DFT results

## LiPt2Cu2 (R-3m)
DFT-r2SCAN results
mass density: 13.11 g/cc
decomposition energy ΔEd (compound minus competing phases): 60 meV atom⁻¹
E_coh: 4.44 eV per atom
DOS at the Fermi level: 0.30 per eV per atom

## BeGeN₂(0 1 1) surface (Pmc2₁, orthorhombic)
DFT-r2SCAN results
remark: may be polar
γ_surf: 2.78 J/m2

## Ti3CN (C2/m)
DFT-r2SCAN results
atomic volume: 11.7 Å³ per atom

## CeN₂Ra (Cm, monoclinic)
r2SCANh results
formation energy: -1.07 eV per atom